Calculated properties

At the r²SCAN level, Y4PdSn8 (space group Pmm2) shows a plasma frequency of 3.79 eV, a rms Fermi velocity of 6.61 ×10⁵ m/s, a resistivity times mean free path of 24.1 ×10⁻¹⁶ Ω m², a lowest plasma frequency of 2.16 eV, a highest plasma frequency of 4.66 eV and a resistivity times mean free path along best axis of 16.5 ×10⁻¹⁶ Ω m².
At the r²SCAN level, Ni2RhZn4 (space group I4/mmm, #139) shows a plasma frequency of 4.82 eV, a rms Fermi velocity of 5.84 ×10⁵ m/s, a resistivity times mean free path of 13.4 ×10⁻¹⁶ Ω m², a lowest plasma frequency of 4.05 eV, a highest plasma frequency of 6.07 eV and a resistivity times mean free path along best axis of 8.62 ×10⁻¹⁶ Ω m².
According to r²SCAN, PrMg (space group Pm-3m, #221) has a plasma frequency of 3.48 eV, a rms Fermi velocity of 3.60 ×10⁵ m/s and a resistivity times mean free path of 16.3 ×10⁻¹⁶ Ω m².
At the r²SCAN level, La2Y2Pt3 (space group I213, #199) shows a plasma frequency of 1.73 eV, a rms Fermi velocity of 1.93 ×10⁵ m/s and a resistivity times mean free path of 35.8 ×10⁻¹⁶ Ω m².
According to r²SCAN, Ca2CuAg (space group Amm2) has a plasma frequency of 4.95 eV, a rms Fermi velocity of 6.45 ×10⁵ m/s, a resistivity times mean free path of 14.1 ×10⁻¹⁶ Ω m², a lowest plasma frequency of 4.24 eV, a highest plasma frequency of 5.97 eV and a resistivity times mean free path along best axis of 10.3 ×10⁻¹⁶ Ω m².
At the r²SCAN level, MgIrB (space group P6222, #180) shows a plasma frequency of 2.02 eV, a rms Fermi velocity of 2.90 ×10⁵ m/s, a resistivity times mean free path of 38.3 ×10⁻¹⁶ Ω m², a lowest plasma frequency of 2.00 eV, a highest plasma frequency of 2.04 eV and a resistivity times mean free path along best axis of 37.4 ×10⁻¹⁶ Ω m².
According to r²SCAN, Ca3PtAu3 (space group C2/m) has a plasma frequency of 3.38 eV, a rms Fermi velocity of 5.81 ×10⁵ m/s, a resistivity times mean free path of 26.5 ×10⁻¹⁶ Ω m², a lowest plasma frequency of 3.03 eV, a highest plasma frequency of 3.72 eV and a resistivity times mean free path along best axis of 22.3 ×10⁻¹⁶ Ω m².
At the r²SCAN level, Sc2GeP (space group Cmcm, #63) shows a plasma frequency of 3.00 eV, a rms Fermi velocity of 4.59 ×10⁵ m/s, a resistivity times mean free path of 26.6 ×10⁻¹⁶ Ω m², a lowest plasma frequency of 2.27 eV, a highest plasma frequency of 3.95 eV and a resistivity times mean free path along best axis of 14.6 ×10⁻¹⁶ Ω m².
At the r²SCAN level, Sr2Ca3Mg (space group Cmmm) shows a plasma frequency of 2.65 eV, a rms Fermi velocity of 3.32 ×10⁵ m/s, a resistivity times mean free path of 25.1 ×10⁻¹⁶ Ω m², a lowest plasma frequency of 2.60 eV, a highest plasma frequency of 2.72 eV and a resistivity times mean free path along best axis of 24.2 ×10⁻¹⁶ Ω m².
According to r²SCAN, La3Mg2Ga9 (space group Immm) has a plasma frequency of 3.08 eV, a rms Fermi velocity of 5.15 ×10⁵ m/s, a resistivity times mean free path of 30.2 ×10⁻¹⁶ Ω m², a lowest plasma frequency of 2.51 eV, a highest plasma frequency of 3.35 eV and a resistivity times mean free path along best axis of 26.2 ×10⁻¹⁶ Ω m².
At the r²SCAN+rVV10 level, AgMnSnTe3 (space group P21/m, #11) shows a plasma frequency of 2.01 eV, a rms Fermi velocity of 4.14 ×10⁵ m/s, a resistivity times mean free path of 56.2 ×10⁻¹⁶ Ω m², a lowest plasma frequency of 1.28 eV, a highest plasma frequency of 2.40 eV and a resistivity times mean free path along best axis of 43.0 ×10⁻¹⁶ Ω m².
According to r²SCAN, Sc6VBi2 (space group P-62m, #189) has a plasma frequency of 1.49 eV, a rms Fermi velocity of 1.83 ×10⁵ m/s, a resistivity times mean free path of 44.5 ×10⁻¹⁶ Ω m², a lowest plasma frequency of 1.03 eV, a highest plasma frequency of 2.12 eV and a resistivity times mean free path along best axis of 22.9 ×10⁻¹⁶ Ω m².
At the r²SCAN level, RhIrZnGe (space group F-43m, #216) shows a plasma frequency of 4.87 eV, a rms Fermi velocity of 5.21 ×10⁵ m/s and a resistivity times mean free path of 14.1 ×10⁻¹⁶ Ω m².
At the r²SCAN level, WRu2 (space group C2/m, #12) shows a plasma frequency of 5.43 eV, a rms Fermi velocity of 4.85 ×10⁵ m/s, a resistivity times mean free path of 8.64 ×10⁻¹⁶ Ω m², a lowest plasma frequency of 4.47 eV, a highest plasma frequency of 6.64 eV and a resistivity times mean free path along best axis of 6.01 ×10⁻¹⁶ Ω m².
According to r²SCAN, La2Ir4Ga3Sb (space group P-4m2, #115) has a plasma frequency of 3.46 eV, a rms Fermi velocity of 4.56 ×10⁵ m/s, a resistivity times mean free path of 20.8 ×10⁻¹⁶ Ω m², a lowest plasma frequency of 1.95 eV, a highest plasma frequency of 4.01 eV and a resistivity times mean free path along best axis of 15.9 ×10⁻¹⁶ Ω m².
According to r²SCAN, Ni6SnGe (space group P-6m2, #187) has a plasma frequency of 4.09 eV, a rms Fermi velocity of 3.81 ×10⁵ m/s, a resistivity times mean free path of 12.2 ×10⁻¹⁶ Ω m², a lowest plasma frequency of 3.28 eV, a highest plasma frequency of 5.35 eV and a resistivity times mean free path along best axis of 6.89 ×10⁻¹⁶ Ω m².